{"compound": "Fe3Pt", "space_group": "P63/mmc", "system": "(0001) surface, 10.6 Å film", "method": "DFT (r2SCAN)", "electronic DOS in a window of about ±0.2 eV centered on the Fermi energy [states/eV per atom]": 0.840, "spin polarization near the Fermi level [%]": -70.20, "maximum site-projected spin moment [μ_B]": 3.166}
{"compound": "Hf2Si", "system": "(10-10) film, about 12 Å thick, with Ti for the outermost Hf", "method": "hybrid DFT (HSE06)", "computed band gap [eV]": 0.0}
{"compound": "Ni₂MgO₄", "space_group": "Cmcm", "method": "DFT-PBEsol", "electronic DOS in a window of about ±0.4 eV centered on the Fermi energy [states/eV per atom]": 0.461, "spin polarization near the Fermi level [%]": -2.99, "maximum site-projected spin moment [μ_B]": 0.675}
{"compound": "Al₃Sc₉N₂", "space_group": "P3̄m1", "method": "DFT (r2SCAN)", "unit-cell edge length a [angstrom]": 6.249, "lattice constant c [angstrom]": 7.671}